Simulation summary

r²SCAN+rVV10 gives a freestanding HfO2 membrane with (-111) faces and 5 cation layers, derived from the monoclinic P21/c polymorph (with 1 × (O replaced by 2 Cl) on each face per 44 Å² cell) (remark: not checked against measurements) a mean cation–anion bond length in cation layer 1 (numbered from the surface, average of the two faces) of 2.170 Å, a mean cation–anion bond length in cation layer 2 (numbered from the surface, average of the two faces) of 2.125 Å and a mean cation–anion bond length in cation layer 3 (numbered from the surface, average of the two faces) of 2.124 Å.
r²SCAN+rVV10 gives a freestanding ZrO2 membrane with (-101) faces and 7 cation layers, derived from the monoclinic P21/c polymorph (bare) (remark: not checked against measurements) a mean cation–anion bond length in cation layer 1 (numbered from the surface, average of the two faces) of 2.044 Å, a mean cation–anion bond length in cation layer 2 (numbered from the surface, average of the two faces) of 2.140 Å, a mean cation–anion bond length in cation layer 3 (numbered from the surface, average of the two faces) of 2.163 Å and a mean cation–anion bond length in cation layer 4 (numbered from the surface, average of the two faces) of 2.141 Å.
r²SCAN+rVV10 gives a free-standing (011) film of 12 cation layers cut from monoclinic (P21/c) Hf0.5Zr0.5O2 (Hf and Zr in alternate planes, bare) (remark: not checked against measurements) a mean cation–anion bond length in cation layer 1 (numbered from the surface, average of the two faces) of 2.069 Å, a mean cation–anion bond length in cation layer 2 (numbered from the surface, average of the two faces) of 2.128 Å, a mean cation–anion bond length in cation layer 3 (numbered from the surface, average of the two faces) of 2.132 Å, a mean cation–anion bond length in cation layer 4 (numbered from the surface, average of the two faces) of 2.136 Å, a mean cation–anion bond length in cation layer 5 (numbered from the surface, average of the two faces) of 2.134 Å and a mean cation–anion bond length in cation layer 6 (numbered from the surface, average of the two faces) of 2.134 Å.